Compound; Symmetry; System; Theory; Nearest-neighbor distance of Li at the dislocation core, charge state +1 [Å]; Löwdin charge on Li at the dislocation core in charge state +1 [e]; Distance from the dislocation core center to the most stable site, q = +1 [Å]; Voronoi excess volume, before segregation, of its most favourable core site at charge +1 [%]
AlN; P63mc; interstitial Li at the threading screw (c-type) dislocation, Burgers vector [0001], line along [0001], lowest core structure found, one defect per 10.0 Å of line; r²SCAN; 1.88; 0.80; 3.3; 5.6